Calculated properties

GGA-PBEsol gives a fct PtFe(110) slab (11.4 Å thick) a surface energy σ of 2.56 J m-2.

GGA-PBEsol predicts that a PdPtGeSi(100) slab (space group Pmn2₁, orthorhombic) (5.4 Å thick) has a surface energy σ of 1.51 J m-2.